alpha-cristobalite GeO2(001) surface in #92, slab thickness = 5.4 Å
functional: PBE+D3(BJ)
ionisation energy: 7.9 eV

Ga3AsSb2(100) surface in #44, slab thickness = 4.3 Å
functional: GGA-PBE
ionisation energy: 5.0 eV

KAlF4(100) surface in #119, slab thickness = 14.6 Å
functional: r2SCAN+rVV10
ionisation energy: 9.4 eV

ZrSiN2F2, (010) surface slab, ca. 7 Å thick, in the ordered crystal's own setting, outermost F sites occupied by H
functional: LDA
ionisation energy: 5.7 eV

ordered In0.5Ga0.5S0.5Se0.5, 2D form
functional: GGA-PBE
remark: doubtful
ionisation energy: 5.9 eV

SnPtS2TeSe, sheet
functional: HSEsol
ionisation energy: 5.4 eV

diamond cubic Si(111) surface in #227, 18.9 Å thick hydrogen-passivated film
functional: GGA-PBE
ionisation energy: 4.7 eV

3R-MoSe2 in R3m, sheet, 4 layers
functional: LDA
remark: doubtful
ionisation energy: 5.3 eV